{"compound": "AgY2Sc", "space_group": "P4/mmm", "method": "DFT-PBEsol", "elastic constant C13 [GPa]": 51.80, "elastic constant C33 [GPa]": 60.83, "elastic constant C44 [GPa]": 42.26, "Drude plasma energy (mean over directions) [eV]": 3.417, "Drude plasma energy (in the basal plane) [eV]": 3.754, "Drude plasma energy (along c) [eV]": 2.616}
{"compound": "hexagonal Al₂B", "space_group": "P6₃/mmc, #194", "method": "HSE06+D3(BJ)", "formation energy [eV per atom]": 0.28}
{"compound": "BNbO4", "space_group": "F-43m", "method": "r2SCAN+D3(BJ)", "static dielectric constant": 5.4}
{"compound": "Cu3In3SeS5", "space_group": "P31m", "method": "SOGGA", "volume [Å³ per atom]": 21.1}
{"compound": "orthorhombic ordered ZnTe₀.₇₅Se₀.₂₅", "space_group": "Amm2, #38", "method": "r2SCAN+D3(BJ)-ATM", "mean electron effective mass [electron masses]": 0.16}
{"compound": "CoSbTe", "space_group": "P213", "method": "DFT-HSE06", "highest zone-centre vibration of the computed cell [cm⁻¹]": 265.9}
{"compound": "orthorhombic WHfSi", "space_group": "Ima2, #46", "method": "HISS", "density of states within about 0.2 eV of the Fermi level [states/eV per atom]": 0.327}
{"compound": "tetragonal CuAuCa₄", "space_group": "I422, #97", "method": "DFT-r2SCAN", "density of states within about 0.2 eV of the Fermi level [states/eV per atom]": 0.672}
{"compound": "tetragonal Pb₂Sn₄SiC", "space_group": "I4̄, #82", "method": "DFT-PBEsol", "calculated band gap [eV]": 0.00}
{"compound": "trigonal cerium oxytelluride", "space_group": "P3̄m1, #164", "method": "DFT-PBEsol", "bulk modulus [GPa]": 93}
{"compound": "Zr3S2SeTe3", "space_group": "R3", "method": "HISS", "remark": "doubtful", "calculated band gap [eV]": 0.41}
{"compound": "rhombohedral Ga₂In₃P₃As₂", "space_group": "R3m, #160", "method": "DFT-PBEsol", "lowest optical phonon at the zone centre (negative if imaginary) [cm⁻¹]": 34.09}
{"compound": "tetragonal WLaN₂", "space_group": "P4/mmm, #123", "method": "r2SCAN+SOC", "formation energy [eV per atom]": -1.17}
{"compound": "cubic AlIrTaLi", "space_group": "F4̄3m, #216", "system": "at 12 gigapascals", "method": "DFT (LDA)", "calculated smallest direct gap [eV]": 1.218}
{"compound": "tetragonal HgCdMg₂Te₄", "space_group": "I4̄, #82", "method": "HISS+SOC", "lowest optical phonon at the zone centre (negative if imaginary) [cm⁻¹]": 38.47}
{"compound": "Se2PtS6", "space_group": "C2/m", "method": "HSE06+D3(BJ)", "mean electron effective mass [electron masses]": 0.43}